Calculated properties

* MgCoCuO$_4$ (space group Imma), neutral v$_{\mathrm{Co}}$ center, 28-atom supercell: PBEsol density of electronic states g(E) within roughly 0.4 eV on either side of the Fermi level 0.604 states/eV per atom, spin polarisation near the Fermi level -14.92 %, net spin magnetisation per cell 6.966 μB, maximum site-projected spin moment 0.834 μB
* SrCa$_3$Zn (space group Cm), neutral Sr$_{\mathrm{i}}$ center, 30-atom simulation cell, with respect to the elemental phases: HSE06 (remark: doubtful: it includes the strain energy of another functional's geometry) defect formation energy 1.27 eV
* BaAuCu (space group P-6m2), Li$_{\mathrm{Au}}$ center, 1 of 8 replaced: HSE06 density of electronic states g(E) within roughly 0.4 eV on either side of the Fermi level 0.351 states/eV per atom
* Ga2SSeTe (space group No. 9): r2SCAN calculated VBM–CBM gap 2.04 eV
* RbScIn$_2$Cl$_6$ (space group R3), neutral v$_{\mathrm{Rb}}$ center, 40-atom supercell: LDA net spin magnetisation per cell 1 μB, maximum site-projected spin moment 0.513 μB
* Mg4Zr5 (space group I4/mmm), (100) surface, 9.4 Å film: vdW-DF3-opt1 work function φ 3.56 eV
* CaLaZnIn, slab cut parallel to the (110) plane, around 8 Å in thickness: PBEsol density of electronic states g(E) within roughly 0.2 eV on either side of the Fermi level 0.631 states/eV per atom
* TiSn$_3$S$_6$Se$_2$ (space group C2), neutral Sn$_{\mathrm{Se}}$ center, 24-atom simulation cell, with respect to the elemental phases: SevenNet-0 (machine-learned potential) defect formation energy 0.33 eV
* alpha-SnO, atomically thin sheet, number of layers: 3: r²SCAN+rVV10 VBM depth below vacuum 4.44 eV [expt.: SnO (P4/nmm): ionisation energy = 4.65 eV (film, p-type, measured in air, photoelectron spectroscopy in air)]
* (11-20) TiPdGe surface (space group P-6m2), t$_{film}$ = 8.5 Å: r2SCAN density of electronic states g(E) within roughly 0.2 eV on either side of the Fermi level 0.689 states/eV per atom
* MoSi2-type Au$_2$Al, Hg$_{\mathrm{Al}}$ center, 1 of 9 replaced: r2SCAN cell length a 3.356 Å, unit cell dimension c 8.905 Å, average distance from the dopant site to its 14 nearest neighbors 3.019 Å, volume change per atom 2.074 %
* Pt$_2$Al$_3$ (space group P-3m1), Bi$_{\mathrm{Pt}}$ center, 1 of 12 replaced: r2SCAN density of electronic states g(E) within roughly 0.4 eV on either side of the Fermi level 0.224 states/eV per atom
* La2NTe (space group P4/nmm), (100) surface, 9.4 Å film: PBEsol density of electronic states g(E) within roughly 0.2 eV on either side of the Fermi level 0.626 states/eV per atom
* Sr$_6$SeTe$_5$ (space group C2/m), I$_{\mathrm{Te}}$ center (site 1 of 3), 1 of 15 replaced: MACE-MPA-0+D3(BJ) (machine-learned potential) energy of substitution 0.08 eV
* Zn8SeTe7 (space group P3m1), neutral Te vacancy (site 4 of 7), 48-atom cell: r2SCAN mean outward NN displacement Δr around the defect -0.414 Å, largest host-atom relaxation distance 0.863 Å
* tetragonal KN$_3$ (space group I4/mcm): G0W0+BSE binding energy of the first direct exciton 3.100 eV, refractive index at 589 nm including excitonic effects 1.606
* Fe$_5$S$_4$ (space group I4/m): MS1 (remark: doubtful: it includes the strain energy of another functional's geometry) E$_{form}$ -0.19 eV atom⁻¹
* Sr$_3$YRhO$_6$ (space group R-3c): PBEsol cell length a 9.695 Å, unit cell dimension c 11.26 Å
* VMn2Se3 (space group Pm), neutral Mn interstitial, 24-atom cell: HISS calculated largest eigenvalue gap in the neighborhood of the Fermi level 0.617 eV, calculated gap between the highest occupied and lowest unoccupied levels 0.617 eV, maximum site-projected spin moment 4.484 μB
* NbRhP (space group Pnma), neutral Nb-on-Rh antisite, 24-atom cell: r2SCAN mean outward NN displacement Δr around the defect 0.085 Å, largest host-atom relaxation distance 0.143 Å
* Ba$_3$SrMg$_4$Ag$_4$ (space group Amm2): r2SCAN V/N 30.9 Å³/atom
* Ni$_5$InP (space group P4/mmm), neutral v$_{\mathrm{In}}$ center, 28-atom supercell: OFR2 density of electronic states g(E) within roughly 0.4 eV on either side of the Fermi level 0.950 states/eV per atom
* Rb$_2$PdF$_5$ (space group P4/mmm), O$_{\mathrm{F}}$ center (6-fold site), 1 of 20 replaced: SevenNet-l3i5 (machine-learned potential) energy of substitution 1.89 eV
* NaLiNb$_2$Se$_4$ (space group P-3m1): HSE06 calculated largest eigenvalue gap in the neighborhood of the Fermi level 0.982 eV, calculated gap between the highest occupied and lowest unoccupied levels 0.982 eV